PET-OMat-S (machine-learned potential) run on Y2Fe8SiGe [Immm] finished: softest optical mode frequency at q = 0 (negative if unstable) = 109.2 1/cm
PET-OMat-S (machine-learned potential) run on Ca3Hf2S7 [I4/mmm] finished: softest optical mode frequency at q = 0 (negative if unstable) = -128.7 1/cm
MACE-MPA-0 (machine-learned potential) run on Hf3Sc2In3 [Immm] finished: softest optical mode frequency at q = 0 (negative if unstable) = 68.28 1/cm
MACE-MPA-0+D3(BJ) (machine-learned potential) run on ScPb2TaO6 [P2_1/c] finished: softest optical mode frequency at q = 0 (negative if unstable) = -27.46 1/cm